AcFeH<sub>6</sub>Na [P3m1], Vac<sub>H</sub>[0] (site 2 of 2), 27-atom simulation cell, with respect to the elemental phases | SevenNet-0 (machine-learned potential) | ΔE<sub>f</sub>: 0.8 eV
RuPtO4 [P21/c], neutral B interstitial, 24-atom cell, from the pure elements | r2SCAN | ΔE<sub>f</sub>: -0.9 eV
ordered Hg<sub>0.125</sub>Zn<sub>0.875</sub>S<sub>0.5</sub>Te<sub>0.5</sub> [P3m1], Vac<sub>S</sub>[0] (site 4 of 4), 48-atom simulation cell, with respect to the elemental phases | r2SCAN | ΔE<sub>f</sub>: 3.9 eV
In3Al2P4Sb [Cm], neutral In-on-Al antisite (next to 3 P and 1 Sb), 30-atom cell, from the pure elements | HSE06 (remark: doubtful: it includes the strain energy of another functional's geometry) | ΔE<sub>f</sub>: 0.2 eV
AlGa<sub>3</sub>Ni<sub>3</sub>Pd [R3], Pd<sub>Al</sub>[0], 32-atom simulation cell, with respect to the elemental phases | BEEF-vdW (remark: doubtful: it includes the strain energy of another functional's geometry) | ΔE<sub>f</sub>: 1.6 eV
ordered Hf<sub>0.8</sub>Zr<sub>0.2</sub>S<sub>0.2</sub>Se<sub>1.8</sub> [P3m1], H<sub>i</sub>[0], 45-atom simulation cell, with respect to the elemental phases | r²SCAN+D3(BJ) | ΔE<sub>f</sub>: 1.2 eV
Al<sub>5</sub>FeRu<sub>4</sub> [P4/mmm], Al<sub>Ru</sub>[0] (8-fold site), 40-atom simulation cell, with respect to the elemental phases | PBEsol (remark: doubtful) | ΔE<sub>f</sub>: 0.0 eV
CGe<sub>3</sub>Si [C2/m], C<sub>Si</sub>[0], 30-atom simulation cell, with respect to the elemental phases | PBEsol | ΔE<sub>f</sub>: 0.9 eV
Ag<sub>3</sub>Pd<sub>12</sub>V [P4/mmm], Va<sub>Ag</sub>[0] (site 2 of 2), 32-atom simulation cell, with respect to the elemental phases | r2SCAN | ΔE<sub>f</sub>: 1.5 eV
Al<sub>2</sub>CoCu<sub>3</sub>Hf<sub>2</sub> [P3m1], Al<sub>i</sub>[0], 32-atom simulation cell, with respect to the elemental phases | r²SCAN+rVV10 | ΔE<sub>f</sub>: 0.3 eV
Sr<sub>5</sub>Zn<sub>6</sub> [Cmmm], Vac<sub>Zn</sub>[0] (site 1 of 3), supercell of 33 atoms, under strontium-rich conditions | PBEsol | ΔE<sub>f</sub>: 0.3 eV
AlAs<sub>6</sub>Ga<sub>2</sub>In<sub>3</sub> [Pm], As<sub>Ga</sub>[0] (site 1 of 2), 24-atom simulation cell, with respect to the elemental phases | r2SCAN | ΔE<sub>f</sub>: 2.1 eV
Bi<sub>3</sub>InSb<sub>2</sub>Te<sub>9</sub>, Vac<sub>Te</sub>[0] (site 2 of 9) in a sheet, 30-atom simulation cell, with respect to the elemental phases | LDA (remark: doubtful: it includes the strain energy of another functional's geometry) | ΔE<sub>f</sub>: 1.5 eV
Be<sub>17</sub>Zr<sub>2</sub> [R-3m], Vac<sub>Be</sub>[0] (10-fold site), supercell of 38 atoms, under beryllium-rich conditions | SevenNet-0 (machine-learned potential) | ΔE<sub>f</sub>: 1.3 eV
AlC<sub>2</sub>Hf<sub>4</sub>Te [P-6m2], Al<sub>Hf</sub>[0] (site 1 of 2), 32-atom simulation cell, with respect to the elemental phases | revTPSS (remark: doubtful: it includes the strain energy of another functional's geometry) | ΔE<sub>f</sub>: 2.6 eV
AgCa<sub>2</sub>O<sub>6</sub>Ru [R3], Vac<sub>Ca</sub>[0] (site 2 of 2), 40-atom simulation cell, with respect to the elemental phases | r2SCAN | ΔE<sub>f</sub>: 8.5 eV
RuSn<sub>4</sub>Zn [I4/mcm], Vac<sub>Zn</sub>[0], 24-atom simulation cell, with respect to the elemental phases | r2SCAN (remark: doubtful) | ΔE<sub>f</sub>: -0.1 eV
LiLuNiSn [F-43m], Vac<sub>Li</sub>[0], 32-atom simulation cell, with respect to the elemental phases | PBEsol | ΔE<sub>f</sub>: 0.3 eV
AgPt<sub>3</sub> [P-6m2], Vac<sub>Pt</sub>[0] (next to 3 Ag and 9 Pt), supercell of 36 atoms, under platinum-rich conditions | PBEsol (remark: doubtful) | ΔE<sub>f</sub>: 1.5 eV
W2SSe3 [P3m1], neutral W vacancy (site 1 of 4), 48-atom cell, from the pure elements | rVV10 | ΔE<sub>f</sub>: 4.1 eV
Ag4GaSn [C2/m], neutral Sn interstitial, 24-atom cell, from the pure elements | PBEsol | ΔE<sub>f</sub>: 1.4 eV
Cl<sub>6</sub>Cs<sub>2</sub>PbPd [Fm-3m], Pb<sub>Pd</sub>[0], 40-atom simulation cell, with respect to the elemental phases | PBEsol | ΔE<sub>f</sub>: -1.4 eV
Au<sub>2</sub>CuNi<sub>3</sub>Sn<sub>6</sub> [P-3m1], Cu<sub>Sn</sub>[0] (site 2 of 3), 36-atom simulation cell, with respect to the elemental phases | PBEsol (remark: doubtful) | ΔE<sub>f</sub>: 1.4 eV
BBiCaS<sub>4</sub> [P-1], Vac<sub>S</sub>[0] (site 1 of 3), 28-atom simulation cell, with respect to the elemental phases | rVV10 | ΔE<sub>f</sub>: 3.2 eV
Sn<sub>4</sub>TaTi [I4/mcm], Vac<sub>Ta</sub>[0], 24-atom simulation cell, with respect to the elemental phases | PBEsol (remark: doubtful) | ΔE<sub>f</sub>: 1.0 eV
HfO<sub>3</sub>Sr [R-3], Vac<sub>Sr</sub>[0], 30-atom simulation cell, with respect to the elemental phases | PBEsol | ΔE<sub>f</sub>: 9.1 eV
ordered In<sub>0.6</sub>Ga<sub>0.4</sub>As<sub>0.6</sub>Sb<sub>0.4</sub> [I-4m2], Vac<sub>In</sub>[0] (next to 4 As), 30-atom simulation cell, with respect to the elemental phases | PBEsol | ΔE<sub>f</sub>: 2.9 eV
SScSe [C2/m], H<sub>i</sub>[0], 36-atom simulation cell, with respect to the elemental phases | PET-OMat-S+D3(BJ) (machine-learned potential) | ΔE<sub>f</sub>: 0.7 eV
InPt<sub>6</sub>W [P4/mmm], Vac<sub>W</sub>[0], 32-atom simulation cell, with respect to the elemental phases | r²SCAN+SOC (remark: doubtful: it includes the strain energy of another functional's geometry) | ΔE<sub>f</sub>: 0.0 eV
Mg3MoN4 [C2/m], neutral Mg vacancy (site 2 of 2), 48-atom cell, from the pure elements | PET-OMat-S (machine-learned potential) | ΔE<sub>f</sub>: 5.1 eV
AlFe<sub>4</sub>W [F-43m], Al<sub>W</sub>[0], 24-atom simulation cell, with respect to the elemental phases | SCAN (remark: doubtful: it includes the strain energy of another functional's geometry) | ΔE<sub>f</sub>: -1.1 eV
GeHfO<sub>8</sub>Ti<sub>2</sub> [Pm], Ge<sub>i</sub>[0], 24-atom simulation cell, with respect to the elemental phases | rSCAN (remark: doubtful: it includes the strain energy of another functional's geometry) | ΔE<sub>f</sub>: 1.8 eV